dimolybdenum carbide (Mo2C) (P-31m), Co_Mo, sublattice concentration 1/18; DFT (LDA); density of states within about 0.4 eV of the Fermi energy 0.657 states/eV per atom
TiW2Al5 (P4/mmm), neutral v_Ti, 32 atoms per supercell; DFT-PBEsol; density of states within about 0.4 eV of the Fermi energy 0.545 states/eV per atom